Computed values

gaseous Nb(O)Me2, name: dimethyloxoniobium
functional: ωB97M-V//ωB97X-D3(BJ)
remark: not checked against measurements; a ground state's spin is unsure
adiabatic electron affinity EA_ad: 1.04 eV
vertical photodetachment energy of the anion: 1.48 eV

the reaction Ti(C2H5)Br3* + H* → TiBr3* + C2H6* on Al-terminated Al3Ti(110)
functional: optB88-vdW//rev-vdW-DF2
remark: the same calculation in rev-vdW-DF2 missed its lab check
ΔE‡ from the separately adsorbed reactants: 0.82 eV

elemental silicon-I, silver at a substitutional site (AgSi), charge -2, spin 1/2, about C1 symmetry, nucleus: Si with 3 Si at 2.32 to 2.36 Å and 1 Ag at 2.44 Å, with the most spin
functional: r2SCAN on HSE06 geometries
remark: the isotropic part lacks core polarization
isotropic hyperfine constant a(²⁹Si): -189 MHz
anisotropic ²⁹Si hyperfine constant b (A∥ = a + 2b): -28.5 MHz

gas-to-solid reaction forming one TaSi$_{2}$(s) from TaF$_{5}$(g) and 13/2 Si$_{2}$H$_{6}$(g), with 5/4 SiF$_{4}$(g) and 39/4 SiH$_{4}$(g) as by-products
functional: r2SCAN+rVV10//rev-vdW-DF2
remark: this method missed its lab check, putting depositions too far uphill
ZPE-uncorrected reaction energy (electronic energies only): -3.91 eV
reaction Gibbs energy at 200 °C with all gaseous species at partial pressures of 1 bar: -5.29 eV
reaction Gibbs energy at 300 °C with all gaseous species at partial pressures of 1 bar: -5.55 eV
reaction Gibbs energy at 400 °C with all gaseous species at partial pressures of 1 bar: -5.78 eV

[Ce(HO$_{2}$)(H$_{2}$O)$_{7}$]³⁺(aq), capped square antiprismatic, singlet, ligand bound by 1 O and 1 OH, protonated at coordinated O; ligand, in any protonation state: peroxide
functional: ωB97M-V/SMD//B3LYP-D4 with 12 explicit outer waters
net intrinsic atomic orbital charge of the outer-sphere water molecules: 0.88 e

gaseous MoCpMe(CO), name: carbonyl(cyclopentadienyl)(methyl)molybdenum
functional: binary-encounter-Bethe (BEB) theory on Hartree-Fock orbitals with an ωB97M-V threshold
remark: not checked against measurements; Hartree-Fock's electronic state may differ from DFT's; a ground state's spin is unsure
σ$_{ion}$ (total, electron impact, 50 eV): 19.8 Å²
σ$_{ion}$ (total, electron impact, 70 eV): 21.1 Å²
σ$_{ion}$ (total, electron impact, 100 eV): 20.7 Å²
σ$_{ion}$ (total, electron impact, 200 eV): 16.6 Å²
σ$_{ion}$ (total, electron impact, 500 eV): 9.84 Å²
σ$_{ion}$ (total, electron impact, 1000 eV): 5.99 Å²

unsupported 6-cation-layer HfO$_{2}$ (100) slab cleaved from the antipolar Pbca phase, indexed on a 10.0 × 5.2 × 5.0 Å cell, at +1.5% biaxial strain, bare
functional: PBEsol on r2SCAN+rVV10 geometries
remark: not checked against measurements
energy of the corresponding bulk at the same strain with respect to unstrained monoclinic (P21/c) bulk: 61.5 meV per cation

ZrB2 [P6/mmm], AlB2-type structure, in shear on (10-10) along [0001], other stresses relaxed
functional: DFT-r2SCAN
remark: this method missed its lab check; the crystal gives way abruptly
theoretical strength in shear τ$_{th}$ (first local maximum of the Cauchy stress): 48.1 GPa

(10$\bar{1}$0) surface of fluorinated wurtzite-type ZnO, 11.9 F atoms/nm², ligand transfer F* + HI → I* + HF, which hands I to a top Zn atom (originally bonded to 4 F and 1 O), 1.34 nm² cell
functional: RPBE//r2SCAN+rVV10
remark: r2SCAN+rVV10 missed its lab check on barriers; the surface is metastable, as it has a lower form
reaction barrier with respect to the adsorbed reactant: 0.18 eV
E$_{TS}$ − E$_{separated}$ reactants: 0.51 eV
reverse barrier from the adsorbed products: 0.84 eV
highest overall barrier between any state and a later state, with the desorption step counted: 0.51 eV

SiCl$_{4}$ on an a-SiO$_{2}$ surface with an OH density of 4.1 nm⁻², coverage 0.69 per nm², intact
functional: r2SCAN+rVV10
remark: this method missed its lab check; one small patch, and a learned potential made the glass; the surface is metastable, as it has a lower form
E$_{ads}$ (negative for stable adsorption): -0.60 eV

glassy InGaZnO$_{4}$, O atom (neighbours Ga at 1.87 Å (which has 4 O), Ga at 1.92 Å (5 O), In at 2.09 Å (5 O); 2.91 Å from the defect) at an O vacancy (charge 0; the missing O was bonded to 2 In and 1 Ga; nearest metals In at 1.4 Å, Ga at 1.7 Å, In at 2.2 Å, Ga at 3.7 Å and Ga at 3.7 Å)
functional: LAK on r2SCAN geometries
remark: such values missed their lab check; a learned potential made the glass
oxygen-17 quadrupolar coupling C_Q: 4.09 MHz
quadrupolar asymmetry parameter η$_{Q}$: 0.22

gaseous GaMe(NH2)2, name: diamido(methyl)gallium
functional: ωB97M-V without VV10//ωB97X-D3(BJ)
remark: not checked against measurements
average static electronic dipole polarizability: 8.94 Å³

reaction SiClBr$_{3}$⁺(g) → SiBr$_{3}$⁺(g) + Cl(g)
functional: ωB97M-V//ωB97X-D3(BJ)
remark: not checked against measurements
ΔE of dissociation at 0 K: 1.72 eV

HfF$_{4}$ (100) with one HfF$_{4}$ unit added, reaction Hf* + 4 F* + SiBr4(g) → HfF3Br(g) + SiFBr3(g) at the added Hf atom (originally bonded to 6 F), 1.52 nm² cell
functional: RPBE//r2SCAN+rVV10
remark: r2SCAN+rVV10 missed its lab check on which materials etch
ΔE$_{overall}$ per atom removed: -0.37 eV

Cl-doped (10$\bar{1}$2)[1$\bar{2}$10] symmetric tilt GB in hcp Ru, one solute atom per 0.69 nm²
functional: RPBE
remark: only its sign in r2SCAN was checked against measurements
Rice-Wang strengthening energy per solute atom (positive = strengthening, negative = embrittling), solute in its most stable site on either fracture surface: -5.30 eV

In-Ga-Zn oxide (amorphous, 1:4:1 metal atomic ratio), O atom (neighbours Ga at 1.87 Å (which has 5 O), Ga at 1.93 Å (4 O), In at 2.15 Å (6 O); 2.85 Å from the defect) at an O vacancy (charge +1; the missing O was bonded to 1 In, 2 Ga and 1 Zn; nearest metals Ga at 1.8 Å, In at 2.3 Å, Zn at 2.7 Å, Ga at 2.8 Å and Zn at 3.2 Å)
functional: DFT-r2SCAN
remark: not checked against measurements; a learned potential made the glass; this form is never the stable one in HSE06
A$_{iso}$(¹⁷O): -75.1 MHz
principal value of A(¹⁷O) with the smallest magnitude: -66.1 MHz
oxygen-17 principal hyperfine parameter A of intermediate magnitude: -66.8 MHz
largest-magnitude ¹⁷O A-tensor principal component: -92.3 MHz

epsilon-titanium(II) hydride [I4/mmm], r2SCAN structure
functional: DFT-HSE06
a-axis ρ₀λ figure of merit in the constant-mean-free-path approximation: 17.1 ×10⁻¹⁶ Ω m²
c-axis ρ₀λ figure of merit in the constant-mean-free-path approximation: 15.1 ×10⁻¹⁶ Ω m²
ratio λ/⟨σ⟩ of mean free path to direction-averaged conductivity (constant λ): 16.4 ×10⁻¹⁶ Ω m²

clean (0001) facet of Co, reaction Hf(NMe2)4 → Hf(NMe2)3* + NMe2* (Hf(NMe2)4 = tetrakis(dimethylamido)hafnium) at a full inhibitor layer of (dimethylamino)trimethylsilane (bound by SiMe3(NMe2) → SiC5H14N* + ½ H2; 2.0 per nm²), less one molecule per cell,, 1.47 nm² cell
functional: rev-vdW-DF2//r2SCAN+rVV10
remark: not checked against measurements; the inhibitors move aside, over an unknown barrier
ΔE$_{rxn}$ (separated reactants → adsorbed products): -1.55 eV

clean (111) facet of Cu, inhibitor layer of (diethylamino)trimethylsilane (bound by SiMe3(NEt2) → SiC7H18N* + ½ H2), 1.48 nm² cell
functional: RPBE//r2SCAN+rVV10
remark: r2SCAN+rVV10 missed its lab check on layers' densities and losses; the full layer is unfavourable at 200 °C and 100 Pa; this layer may not form
ΔE$_{rxn}$ per added molecule, 0.7 → 1.3 nm⁻²: 2.07 eV
ΔE$_{rxn}$ per added molecule, 1.3 → 2 nm⁻²: 2.28 eV

isolated neutral Se–Pt diatomic system, lowest electronic state found, head-on collision, by centre-of-mass energy
functional: scalar-relativistic Hartree-Fock
remark: not checked against measurements; lacks spin-orbit coupling, which matters here
closest-approach distance at 1 eV: 1.866 Å
closest-approach distance at 3 eV: 1.778 Å
closest-approach distance at 10 eV: 1.611 Å
closest-approach distance at 30 eV: 1.410 Å
closest-approach distance at 100 eV: 1.162 Å

the gas-phase dissociative electron attachment e⁻ + OsOCl → OsCl + O⁻
functional: PBE0-D3(BJ)//ωB97X-D3(BJ)
remark: not checked against measurements
thermodynamic energy threshold E$_{thr}$ at 0 K: 4.54 eV

amorphous Ga2O3, O atom (neighbours Ga at 1.84 Å (which has 4 O), Ga at 1.87 Å (4 O), Ga at 2.08 Å (5 O); 3.33 Å from the defect) at an O vacancy (charge +2; the missing O was bonded to 3 Ga; nearest metals Ga at 2.2 Å, Ga at 2.3 Å, Ga at 2.7 Å, Ga at 3.3 Å and Ga at 3.8 Å)
functional: HSE06 on r2SCAN geometries
remark: such values missed their lab check; a learned potential made the glass
oxygen-17 quadrupolar coupling C_Q: 5.52 MHz
quadrupolar asymmetry parameter η$_{Q}$: 0.43

4H-SiC [P63mc], Cr on Si's site, 4H polytype, hexagonal (h) Si site, neutral, 2 unpaired electrons, 1e20 defects/cm³
functional: PBEsol (partly with r2SCAN force constants) + T-matrix and Boltzmann transport
remark: the same calculation in r2SCAN missed its lab check; leaves out scattering by the defect's spin or reorientation; from a small supercell, whose images affect the defect strongly
mean phonon-defect scattering rate at 2 THz (force-constant perturbation only): 0.090 ns⁻¹
mean phonon-defect scattering rate at 3 THz (force-constant perturbation only): 0.46 ns⁻¹
mean phonon-defect scattering rate at 4 THz (force-constant perturbation only): 1.5 ns⁻¹
mean phonon-defect scattering rate at 6 THz (force-constant perturbation only): 9.3 ns⁻¹
mean phonon-defect scattering rate at 8 THz (force-constant perturbation only): 64 ns⁻¹
mean phonon-defect scattering rate at 12 THz (force-constant perturbation only): 42 ns⁻¹

the gas-phase dissociative ionization e⁻ + TiFCl → TiCl⁺ + F + 2 e⁻
functional: r2SCAN-D4//ωB97X-D3(BJ)
remark: not checked against measurements
thermodynamic energy threshold E$_{thr}$ at 0 K: 13.58 eV

SiMe3(NMe2) adsorbed on bare bixbyite Y2O3(111), coverage 0.52 per nm², intact
functional: r2SCAN+rVV10
slab deformation energy: 0.09 eV
E(adsorbate in adsorbed geometry) − E(relaxed free adsorbate): 0.13 eV
interaction term of the adsorption energy, with adsorbate and surface in their deformed geometries: -1.58 eV
nonlocal correlation contribution to the adsorption energy (dispersion): -0.53 eV

gaseous Si(tBu)Cl2, name: (tert-butyl)dichlorosilicon
functional: ωB97M-V//ωB97X-D3(BJ)
weight of Si-centered 3p orbitals in the vertical-ionization hole orbital: 45 %
weight of Cl-centered 3p orbitals in the vertical-ionization hole orbital: 20 %
weight of Si-centered 3s orbitals in the vertical-ionization hole orbital: 15 %
weight of C-centered 2p orbitals in the vertical-ionization hole orbital: 12 %
vacated-MO fraction outside the free atoms' occupied AO shells (vertical ionization): 4 %
root-mean-square (RMS) radius of the orbital from which the electron is removed in vertical ionization: 1.9 Å

a shorted capacitor of wurtzite Al0.67Sc0.33N (0001) between N-ended ZrN(111) electrodes, 8 cation planes thick, ordered alloy with zigzag chains of the rarer cation, rock-salt ZrN strained to fit the film, abrupt single-domain model, planes counted from the interface that the polarization points away from
functional: r2SCAN+rVV10
remark: not checked against measurements; an electrode reconstructed
N(E$_{F}$) in cation plane 1: 2.9e-05 per eV per cation
N(E$_{F}$) in cation plane 2: 2.6e-06 per eV per cation
N(E$_{F}$) in cation plane 3: 6.3e-07 per eV per cation
N(E$_{F}$) in cation plane 4: 8e-07 per eV per cation
N(E$_{F}$) in cation plane 5: 6.4e-06 per eV per cation
N(E$_{F}$) in cation plane 6: 2.3e-05 per eV per cation

Si dangling bond (three O back bonds) near the SiO$_{2}$/Si(001) interface (model 2), 2.6 Å into the amorphous SiO2 from interface 1
functional: DFT-r2SCAN
remark: one site in one model; one charge is only metastable; its depth differs with its charge; the same calculation in HSE06 missed its lab check
E$_{t}$ − E$_{v}$ (+1/0), Si: -0.35 eV

one Sn adatom on free-standing monolayer h-BN with a four-atom hole (one N and its three neighbours) whose 6 rim atoms are replaced by O, where it lands
functional: r2SCAN+rVV10
Q$_{B}$(Sn): 0.05 e
m$_{Hirshfeld}$(Sn): 1.73 μ_B
net spin magnetization: 2 μ_B
nearest-neighbour Sn–O distance: 2.62 Å

the reaction CH2NH2* → CHNH2* + H* on Al/Co-terminated CoAl(110)
functional: optB88-vdW//rev-vdW-DF2
remark: the same calculation in rev-vdW-DF2 missed its lab check
E$_{a}$ from the adsorbed reactant: 0.24 eV

the first transition state in the aqueous cleavage of the Si-N bond of Si(NHSiH3)2(OH)-NHSiH3 (a cluster model of silicon nitride) by H3PO4 with H3O⁺, 3 further explicit waters, etchant at 1 mol/L, its parts already together, associative path; at this point: Si-O forms
functional: B3LYP-D4/C-PCM
length of the Si–N bond to the leaving group: 1.712 Å
imaginary frequency (absolute value): 59 cm^-1
length of the partially formed Si-O bond: 2.466 Å
angle between the incoming and leaving groups at the reaction center: 77 degrees

(3 OH + 1 H$_{2}$O) per 4 top Ga atoms on GaN(0001), aniline adsorbed, 1.05 nm² cell
functional: ωB97M-V//r2SCAN+rVV10
remark: not checked against measurements; the polar slab has an unscreened field; the slab has a lower form
ΔE$_{ads}$ for the molecularly adsorbed state (negative = stable): -0.72 eV